Simulation summary

Calculations on CuZr2 (space group C2/m) (at 5 GPa) with r²SCAN (remark: without LO-TO splitting) yield a maximum zone-center phonon frequency (no LO-TO splitting) of 253 1/cm. With LAK, we obtain for BiMgCsBr6 (space group P312, #149) a volume per atom of 40 Å3/atom.